When Hg5ZnS2Te4 (space group #8) is calculated with Stillinger-Weber (force field) (remark: without LO-TO splitting), the highest optical phonon frequency at Γ is 390 cm^-1.
We ran r2SCAN+D3(BJ) on C6N6O3 (space group #14) (at 4 GPa) (remark: without LO-TO splitting) and found that its highest optical phonon frequency at Γ is 2347 cm^-1.
We ran EAM (force field) on Ta2Mo5 (space group #166) (remark: without LO-TO splitting) and found that its highest optical phonon frequency at Γ is 242 cm^-1.
We ran r2SCAN on CaLa2IrO6 (space group R-3) (remark: without LO-TO splitting) and found that its highest optical phonon frequency at Γ is 682 cm^-1.
When PbGe4SiN8 (space group #82) is calculated with PBEsol (remark: without LO-TO splitting), the highest optical phonon frequency at Γ is 869 cm^-1.
We ran SevenNet-0 (machine-learned potential) on YGaCl6 (space group #225) (remark: without LO-TO splitting) and found that its highest optical phonon frequency at Γ is 328 cm^-1.
We ran r2SCAN on Hg2Tl4SeTe (space group #10) (remark: without LO-TO splitting) and found that its highest optical phonon frequency at Γ is 97 cm^-1.
We ran PBEsol on TaRhGa (space group #62) (remark: without LO-TO splitting) and found that its highest optical phonon frequency at Γ is 279 cm^-1.
When Sr2RuRhO6 (space group R-3) is calculated with CHGNet 0.3.0 (machine-learned potential) (remark: without LO-TO splitting), the highest optical phonon frequency at Γ is 618 cm^-1.
We ran PBEsol on Ag3VSSe3 (space group #160) (remark: without LO-TO splitting) and found that its highest optical phonon frequency at Γ is 389 cm^-1.
When Ta2IrAl3 (space group #194) is calculated with MACE-MPA-0 (machine-learned potential) (remark: without LO-TO splitting), the highest optical phonon frequency at Γ is 458 cm^-1.
We ran PET-OMAD-S (machine-learned potential) on Cu4P3Te4 (space group P-1) (remark: without LO-TO splitting) and found that its highest optical phonon frequency at Γ is 470 cm^-1.
When Mg2MoN3 (space group #15) is calculated with SevenNet-l3i5 (machine-learned potential) (remark: without LO-TO splitting), the highest optical phonon frequency at Γ is 716 cm^-1.
We ran PET-OMat-S (machine-learned potential) on Ag2Cu4Pt3Sn3 (space group P3m1) (remark: without LO-TO splitting) and found that its highest optical phonon frequency at Γ is 194 cm^-1.
We ran r2SCAN on Pb2VO4 (space group I4/mmm) (remark: without LO-TO splitting) and found that its highest optical phonon frequency at Γ is 526 cm^-1.
We ran PET-OMat-S+D3(BJ) (machine-learned potential) on C10H24Cu2N4O8 (space group #2) (at 2 GPa) (remark: not the ground state; without LO-TO splitting) and found that its highest optical phonon frequency at Γ is 3123 cm^-1.
When rock-salt YSe (space group Fm-3m) is calculated with PET-MAD-S 1.6 (machine-learned potential) (remark: without LO-TO splitting), the highest optical phonon frequency at Γ is 203 cm^-1.
We ran MACE-MPA-0 (machine-learned potential) on MnFeCo2Pb2 (space group Pmc21) (remark: without LO-TO splitting) and found that its highest optical phonon frequency at Γ is 219 cm^-1.
We ran PET-OMat-S (machine-learned potential) on MgIrNiIn (space group #216) (remark: without LO-TO splitting) and found that its highest optical phonon frequency at Γ is 280 cm^-1.
When YAuTe2 (space group #164) is calculated with PET-OMat-S+D3(BJ) (machine-learned potential) (remark: without LO-TO splitting), the highest optical phonon frequency at Γ is 165 cm^-1.
When RuCu5Pd3 (space group #44) is calculated with SevenNet-0 (machine-learned potential) (remark: without LO-TO splitting), the highest optical phonon frequency at Γ is 199 cm^-1.
When Li2InAsI6 (space group #148) is calculated with MACE-MPA-0 (machine-learned potential) (remark: without LO-TO splitting), the highest optical phonon frequency at Γ is 217 cm^-1.
When FeZn2InN (space group #123) is calculated with HSE06 (remark: not the ground state; doubtful; without LO-TO splitting), the highest optical phonon frequency at Γ is 590 cm^-1.
When MoNbRu4Co2 (space group #25) is calculated with SevenNet-0 (machine-learned potential) (remark: without LO-TO splitting), the highest optical phonon frequency at Γ is 198 cm^-1.
We ran PBEsol on W2NbGe2 (space group #127) (remark: without LO-TO splitting) and found that its highest optical phonon frequency at Γ is 274 cm^-1.
We ran MACE-MPA-0 (machine-learned potential) on TaNb2MoCo8 (space group #156) (remark: without LO-TO splitting) and found that its highest optical phonon frequency at Γ is 305 cm^-1.
We ran MACE-MPA-0 (machine-learned potential) on Ru4Cu (space group #87) (remark: without LO-TO splitting) and found that its highest optical phonon frequency at Γ is 197 cm^-1.
When CoNi2Pd (space group P4/mmm) is calculated with PBEsol (remark: without LO-TO splitting), the highest optical phonon frequency at Γ is 278 cm^-1.
We ran PET-OMat-S (machine-learned potential) on Sc5HfLi4 (space group #123) (remark: without LO-TO splitting) and found that its highest optical phonon frequency at Γ is 369 cm^-1.
We ran r2SCAN on WAl8 (space group #139) (remark: without LO-TO splitting) and found that its highest optical phonon frequency at Γ is 341 cm^-1.
We ran MACE-MPA-0 (machine-learned potential) on Ag2PbMo2O8 (space group #166) (remark: without LO-TO splitting) and found that its highest optical phonon frequency at Γ is 858 cm^-1.
We ran PET-OMat-S (machine-learned potential) on Y5ScSb6 (space group #12) (remark: without LO-TO splitting) and found that its highest optical phonon frequency at Γ is 187 cm^-1.